First-principles data

formula  system  method  remark  result
Si(111):F with one F per top Si  etch step (*Si)3Si• + SF6(g) → (*Si)3SiF + SF5(g) (the dangling bond taking F from SF6), 1.15 nm² cell  transition-state theory on r2SCAN+rVV10  this method missed its lab check on barriers; semilocal DFT tends to lower or remove radicals' barriers  log10 of the rate of crossing the barrier in s⁻¹ (from the gas at 1 Torr, per free site, 25 °C) -0.6; log10 of the rate of crossing the barrier in s⁻¹ (from the gas at 1 Torr, per free site, 250 °C) 1.2; log10 of the rate of crossing the barrier in s⁻¹ (from the gas at 1 Torr, per free site, 600 °C) 2.4; log10 of the rate constant of crossing the barrier in s⁻¹ (from the adsorbed state, 25 °C) 6.7; log10 of the rate constant of crossing the barrier in s⁻¹ (from the adsorbed state, 250 °C) 9.6
hydroxylated α-cristobalite SiO2(101) with 4.9 single silanols per nm²  reaction O-MoCl2(OH)2* + H2O → O-MoCl(OH)3* + HCl (co-reactant's ligand exchange; following O-H* + MoCl5 → O-MoCl4* + HCl and then O-MoCl4* + H2O → O-MoCl3(OH)* + HCl and then O-MoCl3(OH)* + H2O → O-MoCl2(OH)2* + HCl; the grafted Mo is bonded to one O of the surface), 1.63 nm² cell  transition-state theory on rev-vdW-DF2//r2SCAN+rVV10  r2SCAN+rVV10 missed its lab check on barriers; a lower path may exist; other bonds change too; the products lie above the transition state  log10 of the rate of crossing the barrier in s⁻¹ (from the gas at 1 Torr, per free site, 100 °C) 1.9; log10 of the rate of crossing the barrier in s⁻¹ (from the gas at 1 Torr, per free site, 200 °C) 1.7; log10 of the rate of crossing the barrier in s⁻¹ (from the gas at 1 Torr, per free site, 300 °C) 1.7; log10 of the rate of crossing the barrier in s⁻¹ (from the gas at 1 Torr, per free site, 400 °C) 1.6; log10 of the rate constant of crossing the barrier in s⁻¹ (from the adsorbed state, 100 °C) 4.3; log10 of the rate constant of crossing the barrier in s⁻¹ (from the adsorbed state, 200 °C) 6.1
otherwise H-covered Si0.5Ge0.5(001)-2×1, strained to the lattice of Si (−2.0%)  reaction SiHCl3(g) → SiHCl2* + Cl* (dissociative adsorption) at the two atoms of one dimer (bare Ge and bare Ge), 2.36 nm² cell  transition-state theory on rev-vdW-DF2//r2SCAN+rVV10  r2SCAN+rVV10 missed its lab check on barriers; one random arrangement of the alloy  log10 of the rate of crossing the barrier in s⁻¹ (from the gas at 1 Torr, per free site, 400 °C) -0.5; log10 of the rate of crossing the barrier in s⁻¹ (from the gas at 1 Torr, per free site, 600 °C) -0.1; log10 of the rate of crossing the barrier in s⁻¹ (from the gas at 1 Torr, per free site, 800 °C) 0.2; log10 of the rate of crossing the barrier in s⁻¹ (from the gas at 1 Torr, per free site, 1000 °C) 0.4; log10 of the rate constant of crossing the barrier in s⁻¹ (from the adsorbed state, 400 °C) 7.7; log10 of the rate constant of crossing the barrier in s⁻¹ (from the adsorbed state, 600 °C) 8.6